According to vdW-DF-cx, Hf2TiSnTe6S2 (#10) has an electronic density of states near the Fermi level (within about 0.4 eV) of 0.373 states/eV per atom.

At the HSE06 level, the In_Ge defect in YGe (#62) (site fraction 1/16) shows an electronic density of states near the Fermi level (within about 0.4 eV) of 0.386 states/eV per atom.

According to r²SCAN+SOC, Hf5ZrC3N3 (#38) has an electronic density of states near the Fermi level (within about 0.4 eV) of 0.211 states/eV per atom.

At the PBEsol level, BaLa3Sr4Zn2 (#38) shows an electronic density of states near the Fermi level (within about 0.4 eV) of 1.259 states/eV per atom and a mixing enthalpy with respect to I4/mmm Ba2Sr2Zn and I4/mmm La2Sr2Zn of 12.65 meV per atom.

At the PBEsol level, a neutral Ge interstitial in SrMgZn2Ge2 (P-3m1) (24-atom cell) shows an electronic density of states near the Fermi level (within about 0.4 eV) of 0.278 states/eV per atom.

At the HSE06 level, Pt substituting for Ir in V2MoIr (Fm-3m) (1 in 8) shows an electronic density of states near the Fermi level (within about 0.4 eV) of 0.818 states/eV per atom.

At the LDA level, Cd substituting for Au in CaAuZn3 (C2/c) (1 in 6) shows an electronic density of states near the Fermi level (within about 0.4 eV) of 0.443 states/eV per atom.

According to r2SCAN, Pd3Pt3AlIn (#12) has an electronic density of states near the Fermi level (within about 0.4 eV) of 0.705 states/eV per atom, a G_H of 62.30 GPa, a Hill Young's modulus E_H of 169.4 GPa, a mixing enthalpy with respect to Fm-3m Pd6AlIn and Fm-3m Pt6AlIn of -5.902 meV per atom, a Poisson's ratio (Voigt–Reuss–Hill average) of 0.359 and a polycrystalline P-wave velocity of 4.481 km/s.

According to optPBE-vdW, LaNiAl (#14) has an electronic density of states near the Fermi level (within about 0.4 eV) of 0.707 states/eV per atom.

At the PBEsol level, the Ni_Cu defect in PdCuF6 (#148) (site fraction 1/4) shows an electronic density of states near the Fermi level (within about 0.4 eV) of 0.346 states/eV per atom, an electron spin polarization in an energy window around E_F of -85.08 %, a total spin moment m_s of the cell of 5 μ_B and a largest atomic spin magnetic moment of 1.593 μ_B.

At the PBEsol level, the Y_La defect in LaPdSi (#198) (site fraction 1/8) shows an electronic density of states near the Fermi level (within about 0.4 eV) of 0.541 states/eV per atom.

According to HSE06, a neutral O interstitial in Mn5Co6Si (Immm) (24-atom cell) has an electronic density of states near the Fermi level (within about 0.4 eV) of 0.296 states/eV per atom, an electron spin polarization in an energy window around E_F of -7.94 %, a total spin moment m_s of the cell of 50.01 μ_B and a largest atomic spin magnetic moment of 3.657 μ_B.

At the PBEsol level, the neutral V_La defect in La2Ir3RhGe4 (#115) (simulation box of 30 atoms) shows an electronic density of states near the Fermi level (within about 0.4 eV) of 0.545 states/eV per atom.

At the r2SCAN level, the neutral Mg_i defect in MgZr3 (#59) (simulation box of 32 atoms) shows an electronic density of states near the Fermi level (within about 0.4 eV) of 0.957 states/eV per atom.

At the PBEsol level, a neutral Se-on-Ni antisite (10-fold site) in a sheet of Ni5AlSe2 (32-atom cell) shows an electronic density of states near the Fermi level (within about 0.4 eV) of 0.554 states/eV per atom.

At the r²SCAN+SOC level, LaYPS (#160) shows an electronic density of states near the Fermi level (within about 0.4 eV) of 0.319 states/eV per atom.

According to PBEsol, the Co_Si defect (site 6 of 9) in Sn2Si9C (#156) (site fraction 1/27) has an electronic density of states near the Fermi level (within about 0.4 eV) of 0.211 states/eV per atom.

At the r2SCAN level, Zn substituting for Ag (next to 12 Ag) in PtAg4 (R-3m) (1 in 28) shows an electronic density of states near the Fermi level (within about 0.4 eV) of 0.324 states/eV per atom.

According to HSE06, LaAg3Zn2 (#191) has an electronic density of states near the Fermi level (within about 0.4 eV) of 0.469 states/eV per atom.

According to HSE06, the In_Mg defect (next to 8 Pt and 4 Zn) in ordered Mg0.75Zn0.25Pt (#12) (site fraction 1/12) (remark: doubtful) has an electronic density of states near the Fermi level (within about 0.4 eV) of 0.201 states/eV per atom.

According to PBEsol, Ti4NbCN4 (#166) has an electronic density of states near the Fermi level (within about 0.4 eV) of 0.371 states/eV per atom.

According to r²SCAN+rVV10, Fe substituting for Co (site 1 of 3) in UCo3 (C2/m) (1 in 27) has an electronic density of states near the Fermi level (within about 0.4 eV) of 1.424 states/eV per atom.

At the rev-vdW-DF2 level, the Fe_Cr defect in CrPt7 (#225) (site fraction 1/4) shows an electronic density of states near the Fermi level (within about 0.4 eV) of 1.358 states/eV per atom, an electron spin polarization in an energy window around E_F of 14.78 %, a total spin moment m_s of the cell of 15.65 μ_B and a largest atomic spin magnetic moment of 3.198 μ_B.

According to PBEsol, the neutral In_i defect in PdNiIn4 (#69) (simulation box of 24 atoms) has an electronic density of states near the Fermi level (within about 0.4 eV) of 0.425 states/eV per atom.

According to r2SCAN, Pd substituting for Fe (12-fold site) in Fe5Al8 (I-43m) (1 in 10) has an electronic density of states near the Fermi level (within about 0.4 eV) of 0.387 states/eV per atom, an electron spin polarization in an energy window around E_F of -38.70 %, a total spin moment m_s of the cell of 14.9 μ_B and a largest atomic spin magnetic moment of 2.308 μ_B.

At the HISS level, Fe8Zn (#139) shows an electronic density of states near the Fermi level (within about 0.4 eV) of 0.309 states/eV per atom, an electron spin polarization in an energy window around E_F of -41.19 % and a largest atomic spin magnetic moment of 2.992 μ_B.

At the r2SCAN level, Sc2ZrCoCu2Al3 (#38) shows an electronic density of states near the Fermi level (within about 0.4 eV) of 0.789 states/eV per atom.

According to r2SCAN, TiNb3Mo2Al4 (#1) has an electronic density of states near the Fermi level (within about 0.4 eV) of 0.681 states/eV per atom and a mixing enthalpy with respect to C2/m Ti2MoAl2 and C2/m Nb2MoAl2 of 0.447 meV per atom.

According to HSE12, Sn4S3Se2Te3 (#156) has an electronic density of states near the Fermi level (within about 0.4 eV) of 0.116 states/eV per atom.

At the HISS level, the Ga_Zn defect in TaIrRhZn (#119) (with 12.5% gallium) shows an electronic density of states near the Fermi level (within about 0.4 eV) of 0.213 states/eV per atom.

At the rSCAN level, ordered Hf0.5Zr0.5Re2 (#186) shows an electronic density of states near the Fermi level (within about 0.4 eV) of 0.831 states/eV per atom.

At the HSE06 level, a neutral Sr interstitial in Sr2AuZn3 (Fmmm) (36-atom cell) shows an electronic density of states near the Fermi level (within about 0.4 eV) of 0.528 states/eV per atom.